Relaxed structures from a DFT study of the etch step *NH + HBr(g) → Br (held as an anion, near the surface but with no covalent bond to it) + *NH-H (HBr splitting its H-Br bond) on GaN(10-10), with one NH2 on each top Ga and one H on each top N

They can include metastable forms, forms that only their symmetry keeps from distorting, and reference structures, such as a clean host or a free molecule. Many lattices were held, and may come from another functional. Learned potentials proposed many of the starting structures, and made any amorphous part.

A slab (1 Br, 48 Ga, 37 H and 60 N atoms), relaxed in r2SCAN+rVV10 with the first 72 atoms held:
146
Lattice="10.8451 0 0 -4.9375 9.0948 0 0 0 30" pbc="T T F"
H 2.153 0.94 6
H 4.947 2.454 6.001
H 7.739 3.969 6
H -0.313 5.485 6.001
H 2.476 7.003 6
H 5.271 8.517 6.001
H 4.32 0.944 6.148
H 7.113 2.458 6.148
H -0.94 3.975 6.149
H 1.854 5.49 6.149
H 4.644 7.007 6.148
H -3.407 8.523 6.148
N 1.445 0.383 6.471
N 4.237 1.899 6.471
N 7.03 3.414 6.471
N -1.023 4.93 6.472
N 1.769 6.446 6.472
N 4.561 7.962 6.471
H 8.385 1.216 7.479
H 0.332 2.733 7.479
H 3.125 4.248 7.479
H 5.918 5.764 7.479
H -2.135 7.279 7.479
H 0.656 8.796 7.479
Ga 1.394 0.711 8.309
Ga 4.186 2.227 8.309
Ga 6.979 3.743 8.309
Ga -1.074 5.258 8.309
Ga 1.718 6.775 8.31
Ga 4.51 8.29 8.309
N 8.537 0.934 8.448
N 0.484 2.45 8.448
N 3.276 3.966 8.448
N 6.068 5.481 8.448
N -1.985 6.997 8.448
N 0.807 8.513 8.448
Ga 6.809 0.778 9.312
N 3.084 0.95 9.274
Ga -1.244 2.294 9.312
N 5.876 2.466 9.274
Ga 1.548 3.81 9.312
N 8.668 3.982 9.274
Ga 4.341 5.326 9.312
N 0.615 5.498 9.275
Ga -3.712 6.841 9.312
N 3.407 7.013 9.274
Ga -0.92 8.357 9.312
N 6.199 8.529 9.274
N 7.122 0.198 11.127
Ga 2.79 1.514 11.105
N -0.93 1.714 11.127
Ga 5.582 3.03 11.106
N 1.862 3.23 11.127
Ga 8.374 4.546 11.106
N 4.654 4.745 11.127
Ga 0.321 6.062 11.106
N -3.399 6.261 11.127
Ga 3.113 7.577 11.106
N -0.607 7.777 11.128
Ga 5.905 9.093 11.105
Ga 5.421 0.001 12.048
N 1.697 0.198 12.031
Ga 8.213 1.517 12.047
N 4.489 1.714 12.031
Ga 0.16 3.033 12.048
N 7.282 3.229 12.032
Ga 2.952 4.549 12.048
N -0.771 4.745 12.031
Ga 5.745 6.064 12.048
N 2.021 6.261 12.031
Ga -2.309 7.58 12.048
N 4.813 7.777 12.031
Ga 1.397 0.751 13.867
N 8.506 0.945 13.873
Ga 4.199 2.28 13.852
N 0.465 2.469 13.879
Ga 6.962 3.795 13.859
N 3.269 3.995 13.873
Ga -1.08 5.314 13.859
N 6.062 5.523 13.908
Ga 1.72 6.841 13.859
N -2.008 7.025 13.9
Ga 4.503 8.326 13.856
N 0.765 8.536 13.904
Ga 6.809 0.758 14.819
N 3.116 0.954 14.761
Ga 9.589 2.28 14.777
N 5.884 2.477 14.795
Ga 1.554 3.815 14.773
N 8.663 3.991 14.753
Ga 4.352 5.316 14.819
N 0.628 5.524 14.755
N 3.412 7.025 14.801
N 6.204 8.512 14.771
Ga -3.675 6.818 14.878
Ga -0.925 8.317 14.872
Ga 10.708 0.018 16.543
Ga 2.847 1.661 16.524
N 7.093 0.196 16.647
N 9.853 1.707 16.598
Ga 5.576 3.061 16.621
N 1.883 3.288 16.595
Ga 8.375 4.504 16.589
N 4.659 4.765 16.647
Ga 0.334 6.045 16.587
Ga 3.093 7.603 16.629
N -3.34 6.264 16.773
N -0.669 7.735 16.762
H -2.826 8.597 16.912
N 1.638 0.347 17.227
N -0.714 4.623 17.346
N 4.502 1.693 17.5
Ga 0.195 2.95 17.525
N 7.286 3.199 17.493
N 2.027 6.251 17.501
N 4.826 7.742 17.51
Ga 8.203 1.488 17.628
Ga 2.97 4.548 17.613
Ga 0.488 9.06 17.644
Ga 5.765 6.022 17.668
Ga -2.033 7.015 18.066
H 1.641 0.305 18.253
H 4.291 2.084 18.429
H 7.115 3.621 18.418
H -0.834 4.935 18.352
H 1.791 6.602 18.437
H 4.627 8.13 18.444
N 0.311 2.513 19.335
N 3.276 3.858 19.34
N 6.122 5.255 19.342
N 8.566 0.84 19.356
N 0.856 8.441 19.386
N -1.142 6.087 19.471
H 9.451 1.276 19.638
H 2.439 3.353 19.63
H 0.882 1.771 19.72
H 5.399 4.611 19.652
H -0.345 6.681 19.722
H 1.805 8.674 19.672
H 7.885 1.177 20.033
H 0.225 3.271 20
H 3.416 4.581 20.042
H 6.3 5.92 20.088
Br -3.236 8.305 20.056
H 0.229 8.798 20.102
H -1.753 6.055 20.28

A slab (1 Br, 48 Ga, 37 H and 60 N atoms), relaxed in r2SCAN+rVV10 with the first 72 atoms held:
146
Lattice="10.8451 0 0 -4.9375 9.0948 0 0 0 30" pbc="T T F"
H 2.153 0.94 6
H 4.947 2.454 6.001
H 7.739 3.969 6
H -0.313 5.485 6.001
H 2.476 7.003 6
H 5.271 8.517 6.001
H 4.32 0.944 6.148
H 7.113 2.458 6.148
H -0.94 3.975 6.149
H 1.854 5.49 6.149
H 4.644 7.007 6.148
H -3.407 8.523 6.148
N 1.445 0.383 6.471
N 4.237 1.899 6.471
N 7.03 3.414 6.471
N -1.023 4.93 6.472
N 1.769 6.446 6.472
N 4.561 7.962 6.471
H 8.385 1.216 7.479
H 0.332 2.733 7.479
H 3.125 4.248 7.479
H 5.918 5.764 7.479
H -2.135 7.279 7.479
H 0.656 8.796 7.479
Ga 1.394 0.711 8.309
Ga 4.186 2.227 8.309
Ga 6.979 3.743 8.309
Ga -1.074 5.258 8.309
Ga 1.718 6.775 8.31
Ga 4.51 8.29 8.309
N 8.537 0.934 8.448
N 0.484 2.45 8.448
N 3.276 3.966 8.448
N 6.068 5.481 8.448
N -1.985 6.997 8.448
N 0.807 8.513 8.448
Ga 6.809 0.778 9.312
N 3.084 0.95 9.274
Ga -1.244 2.294 9.312
N 5.876 2.466 9.274
Ga 1.548 3.81 9.312
N 8.668 3.982 9.274
Ga 4.341 5.326 9.312
N 0.615 5.498 9.275
Ga -3.712 6.841 9.312
N 3.407 7.013 9.274
Ga -0.92 8.357 9.312
N 6.199 8.529 9.274
N 7.122 0.198 11.127
Ga 2.79 1.514 11.105
N -0.93 1.714 11.127
Ga 5.582 3.03 11.106
N 1.862 3.23 11.127
Ga 8.374 4.546 11.106
N 4.654 4.745 11.127
Ga 0.321 6.062 11.106
N -3.399 6.261 11.127
Ga 3.113 7.577 11.106
N -0.607 7.777 11.128
Ga 5.905 9.093 11.105
Ga 5.421 0.001 12.048
N 1.697 0.198 12.031
Ga 8.213 1.517 12.047
N 4.489 1.714 12.031
Ga 0.16 3.033 12.048
N 7.282 3.229 12.032
Ga 2.952 4.549 12.048
N -0.771 4.745 12.031
Ga 5.745 6.064 12.048
N 2.021 6.261 12.031
Ga -2.309 7.58 12.048
N 4.813 7.777 12.031
Ga 1.398 0.751 13.865
N 8.505 0.939 13.873
Ga 4.2 2.279 13.852
N 0.465 2.469 13.876
Ga 6.963 3.795 13.856
N 3.268 3.993 13.871
Ga -1.08 5.316 13.859
N 6.063 5.522 13.908
Ga 1.719 6.842 13.859
N -2.009 7.025 13.903
Ga 4.508 8.324 13.859
N 0.762 8.536 13.908
N 8.665 3.987 14.747
Ga 6.81 0.752 14.824
N 3.115 0.953 14.761
Ga 9.59 2.276 14.772
N 5.89 2.474 14.791
Ga 1.551 3.821 14.768
Ga 4.351 5.312 14.818
N 0.627 5.53 14.758
N 3.412 7.023 14.799
N 6.212 8.511 14.774
Ga -3.674 6.814 14.885
Ga -0.929 8.316 14.879
Ga 10.725 0.013 16.548
Ga 2.837 1.68 16.513
N 9.849 1.698 16.589
Ga 5.585 3.065 16.614
N 1.867 3.3 16.586
Ga 8.373 4.491 16.582
N 4.654 4.759 16.64
Ga 0.336 6.044 16.593
Ga 3.102 7.592 16.628
N 7.085 0.179 16.661
N -3.34 6.243 16.777
N -0.676 7.729 16.777
H -2.802 8.623 17.004
N 1.64 0.378 17.261
N -0.718 4.624 17.343
N 4.496 1.713 17.468
Ga 0.184 2.941 17.517
N 7.3 3.18 17.498
N 2.03 6.249 17.515
N 4.838 7.728 17.499
Ga 8.204 1.466 17.622
Ga 2.969 4.532 17.621
Ga 0.458 9.075 17.636
Ga 5.762 6.006 17.673
Ga -2.048 6.991 18.083
H 1.628 0.412 18.284
H -0.855 4.901 18.348
H 4.288 2.089 18.405
H 7.104 3.617 18.415
H 4.684 8.151 18.427
H 1.834 6.611 18.453
N 8.631 0.744 19.305
N 0.515 2.482 19.307
N 3.254 3.807 19.332
N 6.069 5.154 19.317
N -1.109 6.083 19.483
N 0.715 8.648 19.465
H 0.136 1.584 19.594
H 2.445 3.221 19.569
H 5.31 4.53 19.585
H -0.206 6.528 19.643
H 7.931 0.115 19.685
H 6.059 0.352 19.948
H -0.188 8.522 19.921
H 8.862 1.416 20.028
H 0.155 3.176 19.956
Br -3.369 8.129 19.985
H 3.329 4.502 20.069
H 6.276 5.77 20.094
H -1.633 6.191 20.345
